crystal & space group & theory & maximum site-projected spin moment [Bohr magnetons] \\
\hline
As2 Cd1 Co1 Mg1 O8 & P1 & HSEsol & 2.724 \\
Ni4 O8 Si1 Sn1 & F$\bar{4}$3m & DFT-LDA & 1.544 \\